Relaxed structures from a DFT study of Al(CH3)2I adsorbed on Al-terminated D023-ZrAl3(110)

They can include metastable forms and reference structures, such as a clean host or a free molecule. Learned potentials proposed many of the starting structures, and made any amorphous part.

A slab (Al67C2H6IZr18), relaxed in rev-vdW-DF2 with the first 48 atoms held:
94
Lattice="12.1265 0 0 -0.2084 12.1247 0 0 0 25" pbc="T T F"
Al 6.063 0 6
Al 0.993 1.01 6
Al 8.05 2.021 6
Al 2.979 3.031 6
Al 10.036 4.042 6
Al 4.966 5.052 6
Al -0.104 6.062 6
Al 6.952 7.073 6
Al 1.882 8.083 6
Al 8.938 9.094 6
Al 3.869 10.104 6
Al 10.925 11.114 6
Al 3.529 0.505 7.417
Zr 10.662 1.439 7.417
Zr 5.437 2.602 7.417
Al 0.444 3.537 7.417
Al 7.502 4.546 7.417
Zr 2.508 5.481 7.417
Zr 9.41 6.644 7.417
Al 4.416 7.579 7.417
Al 11.474 8.588 7.417
Zr 6.481 9.523 7.417
Zr 1.256 10.685 7.417
Al 8.389 11.62 7.417
Al 6.063 0 8.834
Al 0.993 1.01 8.834
Al 8.05 2.021 8.834
Al 2.979 3.031 8.834
Al 10.036 4.042 8.834
Al 4.966 5.052 8.834
Al -0.104 6.062 8.834
Al 6.952 7.073 8.834
Al 1.882 8.083 8.834
Al 8.938 9.094 8.834
Al 3.869 10.104 8.834
Al 10.925 11.114 8.834
Zr 3.451 0.581 10.25
Al 10.584 1.516 10.25
Al 5.515 2.525 10.25
Zr 0.522 3.46 10.25
Zr 7.423 4.623 10.25
Al 2.43 5.558 10.25
Al 9.488 6.567 10.25
Zr 4.495 7.502 10.25
Zr 11.396 8.665 10.25
Al 6.403 9.599 10.25
Al 1.334 10.608 10.25
Zr 8.467 11.543 10.25
Al 8.055 2.027 11.566
Al 10.047 4.049 11.613
Al 12.016 6.061 11.578
Al 1.88 8.09 11.583
Al 3.873 10.107 11.587
Al 5.853 12.123 11.583
Al 1.005 1.028 11.72
Al 2.96 3.011 11.722
Al 4.963 5.044 11.676
Al 8.949 9.1 11.708
Al 10.915 11.107 11.711
Al 6.933 7.045 11.754
Zr 10.649 1.453 13.038
Zr 5.445 2.581 13.04
Zr 2.498 5.496 13.047
Zr 6.489 9.53 13.047
Zr 1.275 10.687 13.049
Zr 9.442 6.646 13.086
Al 11.426 8.684 13.35
Al 3.465 0.566 13.419
Al 0.468 3.498 13.412
Al 7.43 4.634 13.405
Al 4.526 7.494 13.403
Al 8.442 11.585 13.361
Al 8.038 2.001 14.206
Al -0.041 6.09 14.212
Al 1.905 8.103 14.237
Al 3.889 10.09 14.241
Al 5.853 12.108 14.234
Al 9.991 3.988 14.371
Al 0.992 1.038 14.54
Al 2.953 3.016 14.542
Al 4.928 4.997 14.456
Al 8.925 9.169 14.493
Al 10.912 11.125 14.517
Al 6.992 7.151 14.823
Al 9.873 6.718 15.851
C 6.591 6.95 16.787
H 5.531 7.199 16.962
I 9.747 4.207 17.116
H 6.775 5.938 17.179
H 10.85 8.748 17.151
H 7.189 7.661 17.382
C 10.47 7.752 17.429
H 11.268 7.209 17.958
H 9.637 7.889 18.138

A slab (Al67C2H6IZr18), relaxed in rev-vdW-DF2 with the first 48 atoms held:
94
Lattice="12.1265 0 0 -0.2084 12.1247 0 0 0 25" pbc="T T F"
Al 6.063 0 6
Al 0.993 1.01 6
Al 8.05 2.021 6
Al 2.979 3.031 6
Al 10.036 4.042 6
Al 4.966 5.052 6
Al -0.104 6.062 6
Al 6.952 7.073 6
Al 1.882 8.083 6
Al 8.938 9.094 6
Al 3.869 10.104 6
Al 10.925 11.114 6
Al 3.529 0.505 7.417
Zr 10.662 1.439 7.417
Zr 5.437 2.602 7.417
Al 0.444 3.537 7.417
Al 7.502 4.546 7.417
Zr 2.508 5.481 7.417
Zr 9.41 6.644 7.417
Al 4.416 7.579 7.417
Al 11.474 8.588 7.417
Zr 6.481 9.523 7.417
Zr 1.256 10.685 7.417
Al 8.389 11.62 7.417
Al 6.063 0 8.834
Al 0.993 1.01 8.834
Al 8.05 2.021 8.834
Al 2.979 3.031 8.834
Al 10.036 4.042 8.834
Al 4.966 5.052 8.834
Al -0.104 6.062 8.834
Al 6.952 7.073 8.834
Al 1.882 8.083 8.834
Al 8.938 9.094 8.834
Al 3.869 10.104 8.834
Al 10.925 11.114 8.834
Zr 3.451 0.581 10.25
Al 10.584 1.516 10.25
Al 5.515 2.525 10.25
Zr 0.522 3.46 10.25
Zr 7.423 4.623 10.25
Al 2.43 5.558 10.25
Al 9.488 6.567 10.25
Zr 4.495 7.502 10.25
Zr 11.396 8.665 10.25
Al 6.403 9.599 10.25
Al 1.334 10.608 10.25
Zr 8.467 11.543 10.25
Al 6.06 0.004 11.585
Al 8.046 2.022 11.586
Al 10.031 4.042 11.581
Al -0.104 6.067 11.559
Al 3.863 10.097 11.57
Al 1.011 1.031 11.732
Al 2.967 3.028 11.711
Al 4.975 5.068 11.719
Al 6.938 7.059 11.724
Al 1.892 8.084 11.692
Al 8.957 9.102 11.695
Al 10.919 11.1 11.703
Zr 10.657 1.447 13.047
Zr 2.488 5.486 13.035
Zr 9.415 6.63 13.041
Zr 6.487 9.536 13.046
Zr 5.447 2.601 13.054
Zr 1.3 10.68 13.054
Al 0.483 3.513 13.325
Al 11.442 8.635 13.34
Al 3.48 0.604 13.355
Al 7.43 4.61 13.42
Al 4.424 7.544 13.388
Al 8.488 11.53 13.367
Al 6.102 0.015 14.242
Al 8.059 2.015 14.242
Al 10.024 4.039 14.229
Al 12.002 6.038 14.199
Al 3.966 10.123 14.196
Al 2.951 3.05 14.537
Al 4.949 5.089 14.535
Al 6.921 7.058 14.541
Al 0.949 1.146 14.557
Al 1.875 8.028 14.587
Al 8.901 9.021 14.568
Al 11.018 11.217 14.586
Al 1.788 10.941 15.7
C 1.967 7.878 16.599
H 1.932 6.802 16.835
I 10.036 10.081 16.899
H 2.908 8.271 17.015
H 1.127 8.357 17.13
C 2.159 11.26 17.605
H 2.808 0.136 17.737
H 2.854 10.516 18.02
H 1.227 11.221 18.189

A slab (Al67C2H6IZr18), relaxed in rev-vdW-DF2 with the first 48 atoms held:
94
Lattice="12.1265 0 0 -0.2084 12.1247 0 0 0 25" pbc="T T F"
Al 6.063 0 6
Al 0.993 1.01 6
Al 8.05 2.021 6
Al 2.979 3.031 6
Al 10.036 4.042 6
Al 4.966 5.052 6
Al -0.104 6.062 6
Al 6.952 7.073 6
Al 1.882 8.083 6
Al 8.938 9.094 6
Al 3.869 10.104 6
Al 10.925 11.114 6
Al 3.529 0.505 7.417
Zr 10.662 1.439 7.417
Zr 5.437 2.602 7.417
Al 0.444 3.537 7.417
Al 7.502 4.546 7.417
Zr 2.508 5.481 7.417
Zr 9.41 6.644 7.417
Al 4.416 7.579 7.417
Al 11.474 8.588 7.417
Zr 6.481 9.523 7.417
Zr 1.256 10.685 7.417
Al 8.389 11.62 7.417
Al 6.063 0 8.834
Al 0.993 1.01 8.834
Al 8.05 2.021 8.834
Al 2.979 3.031 8.834
Al 10.036 4.042 8.834
Al 4.966 5.052 8.834
Al -0.104 6.062 8.834
Al 6.952 7.073 8.834
Al 1.882 8.083 8.834
Al 8.938 9.094 8.834
Al 3.869 10.104 8.834
Al 10.925 11.114 8.834
Zr 3.451 0.581 10.25
Al 10.584 1.516 10.25
Al 5.515 2.525 10.25
Zr 0.522 3.46 10.25
Zr 7.423 4.623 10.25
Al 2.43 5.558 10.25
Al 9.488 6.567 10.25
Zr 4.495 7.502 10.25
Zr 11.396 8.665 10.25
Al 6.403 9.599 10.25
Al 1.334 10.608 10.25
Zr 8.467 11.543 10.25
Al 8.056 2.011 11.564
Al 10.04 4.046 11.586
Al 12.021 6.061 11.585
Al 1.884 8.088 11.581
Al 3.879 10.11 11.568
Al 5.851 12.114 11.611
Al 1.005 1.026 11.72
Al 2.962 3.009 11.722
Al 4.96 5.042 11.678
Al 6.932 7.053 11.74
Al 8.946 9.115 11.729
Al 10.908 11.104 11.72
Zr 10.661 1.459 13.044
Zr 5.46 2.577 13.036
Zr 2.491 5.488 13.048
Zr 9.417 6.66 13.043
Zr 1.257 10.683 13.048
Zr 6.461 9.519 13.099
Al 8.43 11.589 13.336
Al 3.493 0.554 13.433
Al 0.506 3.481 13.415
Al 7.426 4.636 13.358
Al 4.527 7.453 13.434
Al 11.418 8.658 13.395
Al 8.08 2.057 14.211
Al 10.03 4.066 14.237
Al 12.003 6.071 14.236
Al 1.87 8.076 14.23
Al 3.785 10.075 14.187
Al 6.107 0.047 14.368
Al 1.005 1.025 14.541
Al 2.972 3.005 14.544
Al 4.928 4.971 14.461
Al 8.964 9.114 14.55
Al 10.886 11.114 14.542
Al 7.081 7.026 14.804
Al 5.988 9.588 15.858
C 7.076 6.481 16.747
H 7.606 5.516 16.802
H 4.344 7.991 17.073
I 6.548 12.053 17.092
H 6.085 6.357 17.206
H 7.644 7.201 17.36
C 4.869 8.919 17.35
H 4.12 9.675 17.632
H 5.487 8.717 18.239

A slab (Al67C2H6IZr18), relaxed in rev-vdW-DF2 with the first 48 atoms held:
94
Lattice="12.1265 0 0 -0.2084 12.1247 0 0 0 25" pbc="T T F"
Al 6.063 0 6
Al 0.993 1.01 6
Al 8.05 2.021 6
Al 2.979 3.031 6
Al 10.036 4.042 6
Al 4.966 5.052 6
Al -0.104 6.062 6
Al 6.952 7.073 6
Al 1.882 8.083 6
Al 8.938 9.094 6
Al 3.869 10.104 6
Al 10.925 11.114 6
Al 3.529 0.505 7.417
Zr 10.662 1.439 7.417
Zr 5.437 2.602 7.417
Al 0.444 3.537 7.417
Al 7.502 4.546 7.417
Zr 2.508 5.481 7.417
Zr 9.41 6.644 7.417
Al 4.416 7.579 7.417
Al 11.474 8.588 7.417
Zr 6.481 9.523 7.417
Zr 1.256 10.685 7.417
Al 8.389 11.62 7.417
Al 6.063 0 8.834
Al 0.993 1.01 8.834
Al 8.05 2.021 8.834
Al 2.979 3.031 8.834
Al 10.036 4.042 8.834
Al 4.966 5.052 8.834
Al -0.104 6.062 8.834
Al 6.952 7.073 8.834
Al 1.882 8.083 8.834
Al 8.938 9.094 8.834
Al 3.869 10.104 8.834
Al 10.925 11.114 8.834
Zr 3.451 0.581 10.25
Al 10.584 1.516 10.25
Al 5.515 2.525 10.25
Zr 0.522 3.46 10.25
Zr 7.423 4.623 10.25
Al 2.43 5.558 10.25
Al 9.488 6.567 10.25
Zr 4.495 7.502 10.25
Zr 11.396 8.665 10.25
Al 6.403 9.599 10.25
Al 1.334 10.608 10.25
Zr 8.467 11.543 10.25
Al 6.064 -0.001 11.595
Al 8.051 2.016 11.561
Al 10.039 4.043 11.585
Al 12.019 6.059 11.582
Al 1.882 8.082 11.559
Al 3.87 10.102 11.633
Al 1.012 1.019 11.722
Al 2.969 3.013 11.721
Al 4.978 5.064 11.715
Al 6.936 7.067 11.708
Al 8.946 9.111 11.716
Al 10.912 11.101 11.717
Zr 10.666 1.451 13.042
Zr 5.456 2.599 13.039
Zr 2.495 5.478 13.044
Zr 1.256 10.664 13.045
Zr 9.402 6.649 13.057
Zr 6.458 9.545 13.07
Al 3.521 0.512 13.427
Al 0.522 3.46 13.436
Al 7.438 4.609 13.404
Al 4.442 7.538 13.366
Al 11.39 8.657 13.41
Al 8.444 11.586 13.352
Al 8.076 2.052 14.205
Al 10.047 4.048 14.236
Al 12.008 6.05 14.232
Al 1.825 8.054 14.186
Al 6.125 0.044 14.337
Al 3.804 10.065 14.429
Al 1.026 0.996 14.541
Al 2.994 2.999 14.541
Al 4.969 5.065 14.531
Al 6.947 7.063 14.515
Al 8.93 9.113 14.535
Al 10.906 11.115 14.542
Al 5.951 9.639 15.955
H 2.869 10.482 16.518
C 3.774 9.85 16.572
H 3.449 8.831 16.84
I 6.726 0.063 17.072
H 6.132 7.475 17.4
H 4.311 10.277 17.436
C 6.488 8.515 17.5
H 7.584 8.48 17.605
H 6.073 8.917 18.438

A slab (Al67C2H6IZr18), relaxed in rev-vdW-DF2 with the first 48 atoms held:
94
Lattice="12.1265 0 0 -0.2084 12.1247 0 0 0 25" pbc="T T F"
Al 6.063 0 6
Al 0.993 1.01 6
Al 8.05 2.021 6
Al 2.979 3.031 6
Al 10.036 4.042 6
Al 4.966 5.052 6
Al -0.104 6.062 6
Al 6.952 7.073 6
Al 1.882 8.083 6
Al 8.938 9.094 6
Al 3.869 10.104 6
Al 10.925 11.114 6
Al 3.529 0.505 7.417
Zr 10.662 1.439 7.417
Zr 5.437 2.602 7.417
Al 0.444 3.537 7.417
Al 7.502 4.546 7.417
Zr 2.508 5.481 7.417
Zr 9.41 6.644 7.417
Al 4.416 7.579 7.417
Al 11.474 8.588 7.417
Zr 6.481 9.523 7.417
Zr 1.256 10.685 7.417
Al 8.389 11.62 7.417
Al 6.063 0 8.834
Al 0.993 1.01 8.834
Al 8.05 2.021 8.834
Al 2.979 3.031 8.834
Al 10.036 4.042 8.834
Al 4.966 5.052 8.834
Al -0.104 6.062 8.834
Al 6.952 7.073 8.834
Al 1.882 8.083 8.834
Al 8.938 9.094 8.834
Al 3.869 10.104 8.834
Al 10.925 11.114 8.834
Zr 3.451 0.581 10.25
Al 10.584 1.516 10.25
Al 5.515 2.525 10.25
Zr 0.522 3.46 10.25
Zr 7.423 4.623 10.25
Al 2.43 5.558 10.25
Al 9.488 6.567 10.25
Zr 4.495 7.502 10.25
Zr 11.396 8.665 10.25
Al 6.403 9.599 10.25
Al 1.334 10.608 10.25
Zr 8.467 11.543 10.25
Al 6.062 0.002 11.633
Al 8.049 2.021 11.595
Al 10.031 4.043 11.561
Al -0.103 6.065 11.585
Al 1.879 8.079 11.582
Al 3.868 10.103 11.559
Al 1.005 1.023 11.715
Al 2.974 3.015 11.708
Al 4.983 5.06 11.716
Al 6.939 7.06 11.717
Al 8.947 9.113 11.722
Al 10.907 11.104 11.72
Zr 10.659 1.458 13.039
Zr 9.421 6.648 13.042
Zr 6.46 9.522 13.045
Zr 1.254 10.672 13.044
Zr 5.46 2.58 13.07
Zr 2.514 5.473 13.057
Al 3.488 0.529 13.365
Al 0.509 3.474 13.404
Al 7.466 4.6 13.351
Al 4.488 7.495 13.41
Al 11.397 8.664 13.436
Al 8.397 11.612 13.427
Al 10.067 4.069 14.205
Al -0.098 6.074 14.236
Al 1.871 8.069 14.232
Al 3.841 10.047 14.187
Al 8.093 2.083 14.337
Al 5.817 12.06 14.43
Al 1.006 1.014 14.531
Al 2.97 3.026 14.515
Al 4.985 5.043 14.535
Al 6.954 7.054 14.542
Al 8.924 9.126 14.541
Al 10.893 11.129 14.541
Al 5.563 2.077 15.953
H 6.247 11.131 16.522
C 5.6 12.026 16.572
H 4.586 11.686 16.836
I 8.105 2.682 17.069
H 6.223 0.448 17.435
H 3.402 2.217 17.41
C 4.436 2.595 17.502
H 4.378 3.691 17.601
H 4.852 2.195 18.44
